Crystal & Method & Remark & Bond cleavage energy at 0 K [eV] \\
\hline
gas-phase dissociation RhMe(CO)2 → RhMe(CO) + CO & B2GP-PLYP-D3(BJ)//ωB97X-D3(BJ) & not checked against measurements & 1.55 \\